First-principles data

Within HSE06, tin-site arsenic (As_Sn) (next to 6 Ag and 6 Sn) in Pd4Ag5Sn3 (space group P3m1, trigonal) (1 out of 12) (remark: doubtful: it includes the strain energy of another functional's geometry) is found to have a substitution energy of -0.04 eV.